Calculated properties

1. β-AlLi (Fd-3m), electron carriers: r2SCAN + spin-orbit coupling (remark: The undoped crystal's own electrons and holes change the coefficient by 10 μV/K or more up to 10²¹ per cm³ at 300 K, up to 10²¹ at 600 K and up to 10²¹ at 900 K, and the second set's often at heavier doping and lower temperature too. Those values hang on the overlap, and on giving electrons and holes the same relaxation time. r2SCAN can close a real gap. HSE06 gives these bands no gap) Seebeck coefficient at 300 K (doping 1e+18 per cm³) -17 μV/K, Seebeck coefficient at 300 K (doping 1e+19 per cm³) -17 μV/K, Seebeck coefficient at 300 K (doping 1e+20 per cm³) -18 μV/K, Seebeck coefficient at 300 K (doping 1e+21 per cm³) -24 μV/K
2. LiO<sub>6</sub>OsSm<sub>2</sub> (P2<sub>1</sub>/c), at 600 kelvin: r²SCAN frequency below which heat is carried in 100 nm grains (50%) 57 cm-1, frequency below which heat is carried in 100 nm grains (90%) 227 cm-1
3. hexagonal AlNiNd₃S₇ (P6₃): r²SCAN rms displacement along one axis at 298 K (Nd) 0.091 Å, rms displacement along one axis at 298 K (Ni) 0.095 Å, rms displacement along one axis at 298 K (Al) 0.089 Å, rms displacement along one axis at 298 K (S) 0.092 Å
4. SbZr<sub>2</sub> (I4/mmm): r²SCAN root mean square Fermi speed 0.45 ×10⁶ m/s, coupling weighted logarithmic mean phonon energy 13 meV, coupling weighted root mean square phonon energy 17 meV, lambda times mean square phonon energy 120 meV², phonon energy below which half of lambda lies 15 meV, highest phonon energy 32 meV
5. Ba2Ru3O9 (I23): r²SCAN (remark: has imaginary modes; may be too low, without LO-TO splitting) highest phonon frequency 689 cm-1
6. half-Heusler RuSbV: r2SCAN + spin-orbit coupling (remark: The undoped crystal's own electrons and holes change the coefficient by 10 μV/K or more up to 10¹⁹ per cm³ at 600 K and up to 10²⁰ at 900 K, and the second set's often at heavier doping and lower temperature too. Those values, of which some even have their sign reversed, hang on the gap, and on giving electrons and holes the same relaxation time. HSE06 gives these bands a gap of 1.05 eV) undoped conductivity over relaxation time (300 K) 0.0012 ×10¹⁸ per Ω m s, undoped conductivity over relaxation time (600 K) 0.22 ×10¹⁸ per Ω m s, undoped conductivity over relaxation time (900 K) 1.8 ×10¹⁸ per Ω m s
7. I-Cu<sub>2</sub>Se<sub>4</sub>W: r2SCAN and r2SCAN+rVV10 (remark: signs depend on the cell's orientation) electrons' part of the Pockels coefficient (r41) -3.87 pm/V, electrons' part of the Pockels coefficient (r63) -2.91 pm/V
8. BaPtRuO6 (P312): r²SCAN formation energy -1.4 eV/atom